First-principles data

Calculations on PtRhLa$_2$P$_2$ (P-6m2) with DFT-r2SCAN yield a ρ of 8.38 g/cc, an energy relative to competing phases of 16 meV per atom and a DOS(E$_F$) of 0.31 per eV per atom.